First-principles data

| Crystal | Space group | Case | Theory | Remark | Energy of formation [eV] |
|---|---|---|---|---|---|
| Pb3Se2Te | P2/m | neutral lead vacancy (V_Pb) (site 4 of 4), 24-atom cell, chemical potentials of the pure elements | MS2 | doubtful: it includes the strain energy of another functional's geometry | 2.19 |